LDA (VWN) run on S2Sc3Se2 (No. 12) finished: calculated energy gap = 0.00 eV
rSCAN run on F3KLi2 (No. 71), +1.6% (010) biaxial strain, out-of-plane dimension fixed finished: calculated energy gap = 7.80 eV
DD-RSH-CAM run on CsI6LuRb2 (No. 146) finished: calculated energy gap = 6.50 eV
MGGAC run on ordered AlP0.8Sb0.2 (No. 160) finished: calculated energy gap = 0.63 eV
HSE06 run on TaCuAl (Imma) finished: calculated energy gap = 0.00 eV
HSE06 run on NbNi2 (No. 63), +1.6% (001) biaxial strain, out-of-plane dimension fixed (remark: doubtful) finished: calculated energy gap = 0.00 eV
LDA (VWN) run on AlAu6Pd (No. 139), at the lattice parameters of MgPdAu6 finished: calculated energy gap = 0.00 eV
PBEsol+DMFT run on N3ScTi2 (No. 71) finished: calculated energy gap = 0.00 eV
r2SCANh run on OP4Pd2S11 (No. 3) finished: calculated energy gap = 1.99 eV
optB88-vdW run on As2AuGe (No. 12), biaxial ε∥ = +1.5%, (010) plane finished: calculated energy gap = 0.00 eV
HISS run on CHf4N3 (No. 123) finished: calculated energy gap = 0.00 eV
PBEsol run on LuP6Y3Zr2 (No. 38) (remark: doubtful: it relaxed to a cell whose proportions differ from the given one's by over 8%) finished: calculated energy gap = 0.00 eV
HSE06 run on Cu4Ni (C2/m), on the lattice of Cu4Al finished: calculated energy gap = 0.00 eV [experiment: unstrained Cu0.8Ni0.2 (alloy): band gap 0 eV (metallic, no gap)]
HSE06 run on Al3CoNiRu (No. 156) finished: calculated energy gap = 0.00 eV
HSE06 run on CaInSY2 (No. 123) finished: calculated energy gap = 0.00 eV
DD-r2SCANH run on Ag2CdZrS4 (I-42m), -1.5% biaxial strain in the (100) plane finished: calculated energy gap = 2.67 eV